monoclinic Ga4 La3 Rh2 in C2/m, #12 by r2SCAN meta-GGA => density of states at the Fermi level 0.72 per eV per atom